According to r²SCAN+rVV10 shifted to the HSE06 gap, triclinic C18H28N2Si2 (space group #2) has a static refractive index n(0) of 1.74, a high-frequency relative permittivity of 3.04, a n at 589 nm of 1.80, an optical birefringence (λ → ∞) of 0.351, a birefringence at 589 nm of 0.439 and an Abbe's number of 16.